## Sn2S3Se (Cm)
r²SCAN+rVV10 results
E_f: -0.56 eV per atom

## beta-germanium nitride (P6_3/m)
LDA results
remark: doubtful: it includes the strain energy of another functional's geometry
E_f: -0.42 eV per atom
lab value: Ge3N4 (phase not stated): formation enthalpy -61.9 kJ/mol (298 K)

## Sc2Zn2AlInO8 (Cm)
PBE results
remark: doubtful: it includes the strain energy of another functional's geometry
E_f: -2.32 eV per atom

## RbInBr4 (P2_1/c)
PBEsol results
E_f: -1.26 eV per atom